With r²SCAN, we obtain for Pr3Ni [Pnma] a mean Bader atomic volume of praseodymium of 30.4 Å3 and a mean Bader atomic volume of nickel of 27.2 Å3.
With r²SCAN+rVV10, we obtain for C$_{11}$H$_{8}$Cl$_{2}$N$_{2}$OS [P$\bar{1}$, no. 2] a mean Bader atomic volume of carbon of 9.5 Å3, a mean Bader atomic volume of hydrogen of 5.6 Å3, a mean Bader atomic volume of oxygen of 16.9 Å3, a mean Bader atomic volume of nitrogen of 14.2 Å3, a mean Bader atomic volume of sulfur of 24.9 Å3 and a mean Bader atomic volume of chlorine of 30.0 Å3.
Calculations on Sc$_{2}$Rh$_{5}$GeSi$_{2}$ [P4/mbm, no. 127] with r²SCAN yield a mean Bader atomic volume of scandium of 10.3 Å3, a mean Bader atomic volume of rhodium of 18.6 Å3, a mean Bader atomic volume of germanium of 15.3 Å3 and a mean Bader atomic volume of silicon of 10.4 Å3.
With r²SCAN, we obtain for Y$_{5}$Pt$_{2}$Sb [I4/mcm, no. 140] a mean Bader atomic volume of yttrium of 18.2 Å3, a mean Bader atomic volume of platinum of 34.3 Å3 and a mean Bader atomic volume of antimony of 43.6 Å3.
With r²SCAN, we obtain for BaAlH$_{5}$ [Pna2$_{1}$, no. 33] a mean Bader atomic volume of barium of 25.5 Å3, a mean Bader atomic volume of aluminum of 4.5 Å3 and a mean Bader atomic volume of hydrogen of 10.4 Å3.
Calculations on Sr$_{2}$Cu$_{3}$AgAs$_{4}$ [P$\bar{4}$m2, no. 115] with r²SCAN yield a mean Bader atomic volume of strontium of 18.2 Å3, a mean Bader atomic volume of copper of 14.7 Å3, a mean Bader atomic volume of silver of 19.4 Å3 and a mean Bader atomic volume of arsenic of 23.7 Å3.
With r²SCAN+rVV10, we obtain for α-thallium(I) tellurite a mean Bader atomic volume of thallium of 27.3 Å3, a mean Bader atomic volume of tellurium of 18.8 Å3 and a mean Bader atomic volume of oxygen of 14.7 Å3.
Calculations on Ba3Fe2MoO9 [P-3m1] with r²SCAN+U yield a mean Bader atomic volume of barium of 20.8 Å3, a mean Bader atomic volume of iron of 7.8 Å3, a mean Bader atomic volume of molybdenum of 8.3 Å3 and a mean Bader atomic volume of oxygen of 12.4 Å3.
Calculations on Cs$_{2}$KNp$_{3}$O$_{12}$ [R$\bar{3}$m, no. 166] with r²SCAN yield a mean Bader atomic volume of cesium of 37.4 Å3, a mean Bader atomic volume of potassium of 19.7 Å3, a mean Bader atomic volume of neptunium of 13.4 Å3 and a mean Bader atomic volume of oxygen of 16.9 Å3.
With r²SCAN+rVV10, we obtain for Cs$_{2}$ThIBr$_{5}$ [I4mm, no. 107] a mean Bader atomic volume of cesium of 40.7 Å3, a mean Bader atomic volume of thorium of 21.0 Å3, a mean Bader atomic volume of iodine of 48.9 Å3 and a mean Bader atomic volume of bromine of 41.4 Å3.
Calculations on La$_{3}$RuPt$_{2}$ [P4/mmm, no. 123] with r²SCAN yield a mean Bader atomic volume of lanthanum of 20.6 Å3, a mean Bader atomic volume of ruthenium of 25.6 Å3 and a mean Bader atomic volume of platinum of 27.4 Å3.
Calculations on Li$_{3}$MnRhO$_{6}$ [C2, no. 5] with r²SCAN+U yield a mean Bader atomic volume of lithium of 3.0 Å3, a mean Bader atomic volume of manganese of 6.5 Å3, a mean Bader atomic volume of rhodium of 10.2 Å3 and a mean Bader atomic volume of oxygen of 13.1 Å3.